With TDDFT on the F centre (PBE0, in an embedded cluster), we obtain for CaMgS2 (space group R-3m, No. 166) a mean F-center absorption energy (TDDFT) of 2.80 eV, a lowest F-center absorption energy (TDDFT) of 2.78 eV and a TD-DFT splitting of the F-centre absorption band of 0.03 eV.

Calculations on KLiS (space group P4/nmm, No. 129) with TDDFT on the F centre (PBE0, in an embedded cluster) yield a mean F-center absorption energy (TDDFT) of 2.75 eV, a lowest F-center absorption energy (TDDFT) of 2.56 eV and a TD-DFT splitting of the F-centre absorption band of 0.29 eV.

With TDDFT on the F centre (PBE0, in an embedded cluster), we obtain for Cs3Ca2Cl7 (space group I4/mmm) a mean F-center absorption energy (TDDFT) of 2.28 eV, a lowest F-center absorption energy (TDDFT) of 2.10 eV and a TD-DFT splitting of the F-centre absorption band of 0.52 eV.

With TDDFT on the F centre (PBE0, in an embedded cluster), we obtain for ordered CaSe0.2S0.8 (space group I4/mmm, No. 139) a mean F-center absorption energy (TDDFT) of 2.75 eV, a lowest F-center absorption energy (TDDFT) of 2.65 eV and a TD-DFT splitting of the F-centre absorption band of 0.15 eV.

With TDDFT on the F centre (PBE0, in an embedded cluster), we obtain for Sr2OS (space group P4/nmm, No. 129) a mean F-center absorption energy (TDDFT) of 2.38 eV, a lowest F-center absorption energy (TDDFT) of 2.13 eV and a TD-DFT splitting of the F-centre absorption band of 0.75 eV.

Calculations on NaLiS (space group P4/nmm, No. 129) with TDDFT on the F centre (PBE0, in an embedded cluster) yield a mean F-center absorption energy (TDDFT) of 2.97 eV, a lowest F-center absorption energy (TDDFT) of 2.737 eV and a TD-DFT splitting of the F-centre absorption band of 0.35 eV.

With TDDFT on the F centre (PBE0, in an embedded cluster), we obtain for Ca2OTe (space group P4/nmm) a mean F-center absorption energy (TDDFT) of 2.42 eV, a lowest F-center absorption energy (TDDFT) of 2.31 eV and a TD-DFT splitting of the F-centre absorption band of 0.32 eV.

With TDDFT on the F centre (PBE0, in an embedded cluster), we obtain for zinc blende BeO a mean F-center absorption energy (TDDFT) of 5.79 eV, a lowest F-center absorption energy (TDDFT) of 5.79 eV and a TD-DFT splitting of the F-centre absorption band of 0.00 eV.

With TDDFT on the F centre (PBE0, in an embedded cluster), we obtain for Li4OCl2 (space group I4/mmm, No. 139) a mean F-center absorption energy (TDDFT) of 3.48 eV, a lowest F-center absorption energy (TDDFT) of 3.46 eV and a TD-DFT splitting of the F-centre absorption band of 0.07 eV.

Calculations on K4MgBr6 (space group R-3c, No. 167) with TDDFT on the F centre (PBE0, in an embedded cluster) yield a mean F-center absorption energy (TDDFT) of 2.61 eV, a lowest F-center absorption energy (TDDFT) of 2.285 eV and a TD-DFT splitting of the F-centre absorption band of 0.59 eV.

With TDDFT on the F centre (PBE0, in an embedded cluster), we obtain for rock-salt MgS (space group Fm-3m) a mean F-center absorption energy (TDDFT) of 3.24 eV, a lowest F-center absorption energy (TDDFT) of 3.245 eV and a TD-DFT splitting of the F-centre absorption band of 0.00 eV.